First-principles data

Task: estimate the RPBE result for a (1 1 0)-oriented surface of BaMnAu₂ intermetallic (P4/mmm) (7.3 Å thick film) (remark: doubtful: it includes the strain energy of another functional's geometry).
Answer: surface energy per unit area 0.15 J/m^2

Q: What does PET-OMat-S (machine-learned potential) give for the (11-20) surface of InGaAs2 (P3m1) (4.1 Å film)?
A: The surface energy per unit area is 0.35 J/m^2.

Q: What does CHGNet 0.3.0 (machine-learned potential) give for the (11-20) surface of CSi3 (P3m1) (10.1 Å film)?
A: The surface energy per unit area is 0.67 J/m^2.

Q: What does MACE-MPA-0 (machine-learned potential) give for a (1 0 0)-oriented surface of strontium titanium tin oxide (Sr₂TiSnO₆) (I4/m) (8.5 Å thick film)?
A: The surface energy per unit area is 1.01 J/m^2.

Q: What does SevenNet-l3i5 (machine-learned potential) give for a (1 0 0)-oriented surface of iridium nickel germanide (IrNiGe₂) (Pmn2₁) (5.4 Å thick film)?
A: The surface energy per unit area is 1.19 J/m^2.

Q: What does PET-OMat-S (machine-learned potential) give for a (11-20)-oriented surface of gold nickel antimonide (AuNiSb₂) (P-3m1) (8.4 Å thick film)?
A: The surface energy per unit area is 0.63 J/m^2.

Task: estimate the Stillinger-Weber (force field) result for CdZn₄SSe₄(1 0 0) surface (Imm2) (8.2 Å thick film).
Answer: surface energy per unit area 0.94 J/m^2

Task: estimate the rigid-ion Morse (force field) result for ilmenite-type magnesium metastannate(0001) surface (19.0 Å thick film).
Answer: surface energy per unit area 0.98 J/m^2

Q: What does DFT-PBEsol give for ordered AlP₀.₅Sb₀.₅(11-20) surface (R3m) (6.2 Å thick film)?
A: The surface energy per unit area is 0.71 J/m^2.

Q: What does DFT-PBE give for ordered Sn₀.₅Ge₀.₅O₂(1 0 0) surface (Cmmm) (9.8 Å thick film)?
A: The surface energy per unit area is 1.02 J/m^2.

Q: What does DFT-PBEsol give for the (010) surface of HfZr2N3 (Immm) (9.1 Å film)?
A: The surface energy per unit area is 1.70 J/m^2.

Task: estimate the DFT (LDA) result for the (11-20) surface of SrZn2N2 (P-3m1) (5.4 Å film) (remark: doubtful: it includes the strain energy of another functional's geometry).
Answer: surface energy per unit area 1.37 J/m^2

Task: estimate the DFT (LDA) result for the (001) surface of rock-salt ZrN (Fm-3m) (6.8 Å film) (remark: doubtful: it includes the strain energy of another functional's geometry).
Answer: surface energy per unit area 1.83 J/m^2

Q: What does PET-OMat-S+D3(BJ) (machine-learned potential) give for the (110) surface of RbNaHI (P4mm) (6.1 Å film)?
A: The surface energy per unit area is 0.15 J/m^2.

Q: What does DFT-PBEsol give for the (001) surface of NaH (Fm-3m) (21.5 Å film)?
A: The surface energy per unit area is 0.23 J/m^2.

Task: estimate the EAM (force field) result for a (0 1 0)-oriented surface of TiMoAl₆ intermetallic (C2/m) (3.8 Å thick film).
Answer: surface energy per unit area 1.13 J/m^2

Q: What does DFT-PBEsol give for the (100) surface of Hf4CN (Cmmm) (7.6 Å film) (remark: doubtful: it includes the strain energy of another functional's geometry)?
A: The surface energy per unit area is 2.74 J/m^2.

Task: estimate the DFT-PBE result for a (1 1 0)-oriented surface of PtPdZn₂ intermetallic (Pmmm) (6.6 Å thick film) (remark: doubtful: it includes the strain energy of another functional's geometry).
Answer: surface energy per unit area 1.13 J/m^2

Q: What does DFT-PBEsol give for the (100) surface of AgO4I (I-42m) (5.2 Å film)?
A: The surface energy per unit area is 0.10 J/m^2.

Q: What does DFT-PBE give for ordered CsBr₀.₅I₀.₅(1 1 0) surface (P4/mmm) (6.2 Å thick film) (remark: doubtful: it includes the strain energy of another functional's geometry)?
A: The surface energy per unit area is 0.12 J/m^2.

Task: estimate the DFT-PBE result for a (0 1 0)-oriented surface of TiTaAl₄ intermetallic (Amm2) (5.8 Å thick film) (remark: doubtful: it includes the strain energy of another functional's geometry).
Answer: surface energy per unit area 1.78 J/m^2

Q: What does PET-MAD-S 1.6 (machine-learned potential) give for the (100) surface of Nb2Mo3 (C2/m) (19.6 Å film)?
A: The surface energy per unit area is 2.89 J/m^2.

Q: What does DFT-PBEsol give for a (1 1 0)-oriented surface of TiNbRu₂ intermetallic (P4/mmm) (6.5 Å thick film)?
A: The surface energy per unit area is 2.56 J/m^2.

Q: What does SevenNet-0 (machine-learned potential) give for a (0 0 1)-oriented surface of tungsten molybdenum silicide (W₂MoSi₆) (C222) (13.2 Å thick film)?
A: The surface energy per unit area is 1.09 J/m^2.

Task: estimate the PW91 result for TiSi2-type titanium digermanide(1 0 0) surface (7.6 Å thick film) (remark: doubtful: it includes the strain energy of another functional's geometry).
Answer: surface energy per unit area 1.43 J/m^2

Q: What does DFT-r2SCAN give for the (100) surface of Pd2GeSi (Pmn21) (7.0 Å film) (remark: doubtful: it includes the strain energy of another functional's geometry)?
A: The surface energy per unit area is 1.32 J/m^2.

Task: estimate the DFT (LDA) result for a (1 0 0)-oriented surface of TiAl₂ intermetallic (Cmmm) (3.9 Å thick film) (remark: doubtful: it includes the strain energy of another functional's geometry).
Answer: surface energy per unit area 2.03 J/m^2

Q: What does DFT-PBEsol give for the (110) surface of W6C5 (C2/m) (4.4 Å film)?
A: The surface energy per unit area is 2.76 J/m^2.

Task: estimate the DFT-r2SCAN result for the (110) surface of Ti2HgSn (Pmmm) (4.8 Å film) (remark: doubtful: it includes the strain energy of another functional's geometry).
Answer: surface energy per unit area 1.10 J/m^2

Task: estimate the DFT-PBE result for a (1 1 0)-oriented surface of chromium iron boride (CrFeB₈) (P2/m) (7.4 Å thick film) (remark: doubtful).
Answer: surface energy per unit area 1.87 J/m^2

Q: What does DFT-PBEsol give for rock-salt titanium(III) nitride(1 1 0) surface (Fm-3m) (4.5 Å thick film) (remark: doubtful: it includes the strain energy of another functional's geometry)?
A: The surface energy per unit area is 3.26 J/m^2.

Task: estimate the DFT (LDA) result for NaCrSSe(11-20) surface (R3m) (3.7 Å thick film) (remark: doubtful: it includes the strain energy of another functional's geometry).
Answer: surface energy per unit area 0.70 J/m^2